First-principles data

ordered Mn3Ge0.5Si0.5 (P4/mmm) | r2SCAN meta-GGA | reflectance (450 nm): 52 % | reflectance (550 nm): 57 % | reflectance (633 nm): 56 % | reflectance (650 nm): 56 %
Hf5Al2C3 (hafnium aluminum carbide) (R-3m) | r2SCAN meta-GGA | reflectance (450 nm): 43 % | reflectance (550 nm): 43 % | reflectance (633 nm): 50 % | reflectance (650 nm): 50 %